Computed values

formula  symmetry  system  theory  remark  isotropic hyperfine parameter a(⁶⁹Ga) [MHz]  Ga-69 dipolar hyperfine constant A_dip (A∥ = A_iso + 2A_dip) [MHz]
Ga1 N1  -  B substitutional on Ga adjacent to a F interstitial defect, charge 0, spin 1/2, about Cs symmetry, nucleus: Ga with 4 N at 1.92 to 1.95 Å, 1.92 Å from the atom with the most spin  DD-PBE0 on HSE06 geometries  the isotropic part lacks core polarization  -37.9  2.53
As1 Ga1  -  Te substitutional on As adjacent to a vacancy on the Ga sublattice, charge -1, spin 1/2, about Cs symmetry, nucleus: Ga with 4 As at 2.45 to 2.48 Å, 2.45 Å from the atom with the most spin, mean of 2 alike  r2SCAN on HSE06 geometries  sensitive to the k-mesh; the isotropic part lacks core polarization; in a test radical the isotropic part was over 25% off the all-electron value  -26.6  5.33
Al1 N1  -  Ga substitutional on Al adjacent to a Li substitutional on Al, charge +1, spin 3/2, about Cs symmetry, nucleus: Ga with 4 N at 1.92 to 1.96 Å, part of the defect, 3.8 Å from the atom with the most spin  DD-PBE0 on HSE06 geometries  the isotropic part lacks core polarization  -32.1  1.55
β-Ga2O3  C2/m  C on O's site next to Fe on Ga's site, charge +3, spin 2, on the Ga site with 6 O at a mean 2.00 Å and the O site with 3 Ga at a mean 1.87 Å, about Cs symmetry, nucleus: Ga with 5 O at 1.88 to 2.03 Å, 3.52 Å from the atom with the most spin, mean of 2 alike  r2SCAN on HSE06 geometries  the isotropic part lacks core polarization; in a test radical the isotropic part was over 25% off the all-electron value  10.1  0.73
Ga1 P1  -  N substitutional on P adjacent to a S substitutional on P, charge 0, spin 1/2, about Cs symmetry, nucleus: Ga with 1 N at 2.03 Å and 3 P at 2.37 to 2.40 Å, 3.33 Å from the atom with the most spin  PBEsol on HSE06 geometries  this charge is never the stable one; the isotropic part lacks core polarization  313  6.74
4H-SiC  P63mc, hexagonal  Ga substitutional on Si adjacent to a vanadium substitutional on Si, 4H polytype, charge -1, spin 1/2, on the hexagonal site of Si and the quasi-cubic site of Si, about Cs symmetry, nucleus: Ga with 4 C at 1.99 to 2.02 Å, part of the defect, 3.08 Å from the atom with the most spin  DFT-HSE06  rough, as it's sensitive to the k-mesh; the isotropic part lacks core polarization  -0.45  -1.95
Ga1 In1 O4 Zn1  P2/m, monoclinic  Zn on the Ga site adjacent to a vacancy on the O sublattice, Ga and Zn ordered in rows, charge 0, spin 1/2, on the O site with 2 Ga and 2 Zn at a mean 1.99 Å, about Cs symmetry, nucleus: Ga with 5 O at 1.86 to 2.17 Å, 3.35 Å from the atom with the most spin, mean of 2 alike  DD-PBE0 on HSE06 geometries  this charge is never the stable one; the isotropic part lacks core polarization  29.7  0.83
monoclinic ZrO2  -  Ga substitutional on Zr adjacent to a N substitutional on O, charge -1, spin 1/2, on the O site with 3 Zr at a mean 2.09 Å, about C1 symmetry, nucleus: Ga with 5 O at 1.93 to 2.16 Å and 1 N at 1.98 Å, part of the defect, 1.98 Å from the atom with the most spin  DFT-HSE06  this charge is never the stable one; the isotropic part lacks core polarization  -153  1.88